Calculated properties

Crystal  Symmetry  System  Method  Remark  Result
K3(SeO4)F  I4/mcm  electrons  r2SCAN + SOC  -  900 K Seebeck coefficient when doped to 1e+18 carriers per cubic centimeter -584 uV/K; 900 K Seebeck coefficient when doped to 1e+19 carriers per cubic centimeter -387 uV/K; 900 K Seebeck coefficient when doped to 1e+20 carriers per cubic centimeter -198 uV/K; 900 K Seebeck coefficient when doped to 1e+21 carriers per cubic centimeter -59 uV/K
SrHfTeO₆  P3̄1c  negative charge carriers (e⁻)  HSE06 + SOC  -  900 K Seebeck coefficient when doped to 1e+18 carriers per cubic centimeter -614 uV/K; 900 K Seebeck coefficient when doped to 1e+19 carriers per cubic centimeter -416 uV/K; 900 K Seebeck coefficient when doped to 1e+20 carriers per cubic centimeter -229 uV/K; 900 K Seebeck coefficient when doped to 1e+21 carriers per cubic centimeter -81 uV/K
Fe2P-type Pt₂Ge  P6̄2m  negative charge carriers (e⁻)  r2SCAN + SOC  The undoped crystal's own electrons and holes change the coefficient by 10 μV/K or more up to 10²¹ per cm³ at 300 K, up to 10²¹ at 600 K and up to 10²¹ at 900 K, and the second set's often at heavier doping and lower temperature too. Those values, of which some even have their sign reversed, hang on the overlap, and on giving electrons and holes the same relaxation time. HSE06 gives these bands no gap  900 K Seebeck coefficient when doped to 1e+18 carriers per cubic centimeter 8 uV/K; 900 K Seebeck coefficient when doped to 1e+19 carriers per cubic centimeter 8 uV/K; 900 K Seebeck coefficient when doped to 1e+20 carriers per cubic centimeter 8 uV/K; 900 K Seebeck coefficient when doped to 1e+21 carriers per cubic centimeter 8 uV/K
Al2S3  R-3c  electrons  r2SCAN + SOC  -  900 K Seebeck coefficient when doped to 1e+18 carriers per cubic centimeter -609 uV/K; 900 K Seebeck coefficient when doped to 1e+19 carriers per cubic centimeter -411 uV/K; 900 K Seebeck coefficient when doped to 1e+20 carriers per cubic centimeter -222 uV/K; 900 K Seebeck coefficient when doped to 1e+21 carriers per cubic centimeter -99 uV/K
CaBi₆V₄O₂₀  P1̄  negative charge carriers (e⁻)  HSE06 + SOC  The electrons are so heavy that they may hop rather than move in bands, which the calculation assumes  900 K Seebeck coefficient when doped to 1e+18 carriers per cubic centimeter -769 uV/K; 900 K Seebeck coefficient when doped to 1e+19 carriers per cubic centimeter -570 uV/K; 900 K Seebeck coefficient when doped to 1e+20 carriers per cubic centimeter -372 uV/K; 900 K Seebeck coefficient when doped to 1e+21 carriers per cubic centimeter -174 uV/K
Sc2SiO5  I41/amd  holes  HSE06 + SOC  -  900 K Seebeck coefficient when doped to 1e+18 carriers per cubic centimeter 843 uV/K; 900 K Seebeck coefficient when doped to 1e+19 carriers per cubic centimeter 645 uV/K; 900 K Seebeck coefficient when doped to 1e+20 carriers per cubic centimeter 447 uV/K; 900 K Seebeck coefficient when doped to 1e+21 carriers per cubic centimeter 251 uV/K
Sr₂AgAuO₄  C2/m  holes in the valence band  r2SCAN + SOC  -  900 K Seebeck coefficient when doped to 1e+18 carriers per cubic centimeter 784 uV/K; 900 K Seebeck coefficient when doped to 1e+19 carriers per cubic centimeter 586 uV/K; 900 K Seebeck coefficient when doped to 1e+20 carriers per cubic centimeter 389 uV/K; 900 K Seebeck coefficient when doped to 1e+21 carriers per cubic centimeter 195 uV/K
Li₂O₂  Immm  holes in the valence band  r2SCAN + SOC  -  900 K Seebeck coefficient when doped to 1e+18 carriers per cubic centimeter 790 uV/K; 900 K Seebeck coefficient when doped to 1e+19 carriers per cubic centimeter 592 uV/K; 900 K Seebeck coefficient when doped to 1e+20 carriers per cubic centimeter 395 uV/K; 900 K Seebeck coefficient when doped to 1e+21 carriers per cubic centimeter 216 uV/K
Ca4GeP4  P42/nmc  holes  HSE06 + SOC  -  900 K Seebeck coefficient when doped to 1e+18 carriers per cubic centimeter 155 uV/K; 900 K Seebeck coefficient when doped to 1e+19 carriers per cubic centimeter 495 uV/K; 900 K Seebeck coefficient when doped to 1e+20 carriers per cubic centimeter 316 uV/K; 900 K Seebeck coefficient when doped to 1e+21 carriers per cubic centimeter 139 uV/K
Ba₂SrS₃  Immm  holes in the valence band  r2SCAN + SOC  -  900 K Seebeck coefficient when doped to 1e+18 carriers per cubic centimeter 810 uV/K; 900 K Seebeck coefficient when doped to 1e+19 carriers per cubic centimeter 612 uV/K; 900 K Seebeck coefficient when doped to 1e+20 carriers per cubic centimeter 415 uV/K; 900 K Seebeck coefficient when doped to 1e+21 carriers per cubic centimeter 228 uV/K
ordered Sr₀.₇₅Ca₀.₂₅SnO₃  Pm  holes in the valence band  HSE06 + SOC  -  900 K Seebeck coefficient when doped to 1e+18 carriers per cubic centimeter 822 uV/K; 900 K Seebeck coefficient when doped to 1e+19 carriers per cubic centimeter 624 uV/K; 900 K Seebeck coefficient when doped to 1e+20 carriers per cubic centimeter 426 uV/K; 900 K Seebeck coefficient when doped to 1e+21 carriers per cubic centimeter 231 uV/K
Ca2TiO4  Pnma  electrons  r2SCAN + SOC  -  900 K Seebeck coefficient when doped to 1e+18 carriers per cubic centimeter -664 uV/K; 900 K Seebeck coefficient when doped to 1e+19 carriers per cubic centimeter -466 uV/K; 900 K Seebeck coefficient when doped to 1e+20 carriers per cubic centimeter -272 uV/K; 900 K Seebeck coefficient when doped to 1e+21 carriers per cubic centimeter -108 uV/K
CsAuS  Cmcm  holes in the valence band  r2SCAN + SOC  -  900 K Seebeck coefficient when doped to 1e+18 carriers per cubic centimeter 714 uV/K; 900 K Seebeck coefficient when doped to 1e+19 carriers per cubic centimeter 516 uV/K; 900 K Seebeck coefficient when doped to 1e+20 carriers per cubic centimeter 321 uV/K; 900 K Seebeck coefficient when doped to 1e+21 carriers per cubic centimeter 150 uV/K
Sr3ZnPtO6  R-3c  electrons  HSE06 + SOC  -  900 K Seebeck coefficient when doped to 1e+18 carriers per cubic centimeter -880 uV/K; 900 K Seebeck coefficient when doped to 1e+19 carriers per cubic centimeter -682 uV/K; 900 K Seebeck coefficient when doped to 1e+20 carriers per cubic centimeter -484 uV/K; 900 K Seebeck coefficient when doped to 1e+21 carriers per cubic centimeter -288 uV/K
B1 CaTe  -  holes in the valence band  r2SCAN + SOC  -  900 K Seebeck coefficient when doped to 1e+18 carriers per cubic centimeter 595 uV/K; 900 K Seebeck coefficient when doped to 1e+19 carriers per cubic centimeter 398 uV/K; 900 K Seebeck coefficient when doped to 1e+20 carriers per cubic centimeter 209 uV/K; 900 K Seebeck coefficient when doped to 1e+21 carriers per cubic centimeter 73 uV/K
Yb₂CdSb₂  Cmc2₁  negative charge carriers (e⁻)  HSE06 + SOC  -  900 K Seebeck coefficient when doped to 1e+18 carriers per cubic centimeter -26 uV/K; 900 K Seebeck coefficient when doped to 1e+19 carriers per cubic centimeter -30 uV/K; 900 K Seebeck coefficient when doped to 1e+20 carriers per cubic centimeter -61 uV/K